{"formula": "MgMn6Sn3Ge3 (magnesium manganese tin germanide)", "sg": "P-6m2, no. 187", "xc": "r2SCAN+rVV10", "magnetic moment per atom [Bohr magnetons per atom]": 1.23}
{"formula": "KCrS2 (potassium chromium sulfide)", "sg": "R-3m, no. 166", "xc": "LDA", "magnetic moment per atom [Bohr magnetons per atom]": 0.75}
{"formula": "RhPd intermetallic", "case": "(110) surface slab, thickness ≈ 8 Å, indexed as {100} in the underlying cubic cell, Fe substituted for the outermost Pd", "xc": "PBE", "magnetic moment per atom [Bohr magnetons per atom]": 1.13}
{"formula": "K2MoCl6", "sg": "Fm-3m", "case": "(111) surface, 16.8 Å film", "xc": "revPBE", "magnetic moment per atom [Bohr magnetons per atom]": 0.22}
{"formula": "La2ScTiO6", "sg": "I4/m", "xc": "PBE", "magnetic moment per atom [Bohr magnetons per atom]": 0.09}
{"formula": "Ni", "case": "(110) film, about 7 Å thick", "xc": "PBE", "magnetic moment per atom [Bohr magnetons per atom]": 0.67}
{"formula": "Mn2Sb (manganese antimonide)", "sg": "P4/nmm, no. 129", "xc": "LDA", "remark": "not the ground state", "magnetic moment per atom [Bohr magnetons per atom]": 1.64, "observed": "saturation moment per atom 0.627 μB (tetragonal)"}
{"formula": "Fe4Ni intermetallic", "sg": "C2/m, no. 12", "xc": "PBE", "magnetic moment per atom [Bohr magnetons per atom]": 2.10, "observed": "Fe0.8Ni0.2 (alloy): saturation moment per atom 2.22 μB"}